Ruthenium-99 Mössbauer spectra of rhombohedral AgRuO₃ (space group R3̄c, #167) was studied in r2SCAN, where its chemical isomer shift of Ru relative to ruthenium metal equals -0.03 mm/s, its quadrupole coupling eQV_zz at the Ru site equals 0.45 mm/s, its EFG tensor eigenvalue V_zz for Ru equals 5.79 ×10²¹ V/m² and its electric field gradient asymmetry η at the ruthenium nucleus equals 0.00.

monoclinic Bi₂Ge₂O₇ (space group C2/m, #12) was studied in GW (G₀W₀@r2SCAN), where its calculated energy gap equals 3.70 eV.

cubic AmPdH₃ (space group Pm3̄m, #221) was studied in HSE06, where its calculated energy gap equals 0.00 eV.

Within r2SCAN+rVV10, monoclinic BaSr₂MgI₈ (space group P2/m, #10) is found to have an EFG tensor eigenvalue V_zz for Ba of 5.53 ×10²¹ V/m², an electric field gradient asymmetry η at the barium nucleus of 0.54, an unsigned quadrupole coupling constant (QCC) of Ba of 31.5 MHz, a highest zero-field quadrupole resonance frequency of the Ba nuclei of 16.5 MHz, an EFG tensor eigenvalue V_zz for Sr of 0.92 ×10²¹ V/m² and an electric field gradient asymmetry η at the strontium nucleus of 0.50.